[HSE] zincblende InP, vacancy–H complex (V_P–H_i), in its lowest form at each charge: transition level (2+/0) above Ev = 0.76 eV, shift per unit pressure of the (+2/0) defect level measured from the valence band edge, ET − EV = -88 meV/GPa, pressure coefficient of EC − ε(+2/0) = 176 meV/GPa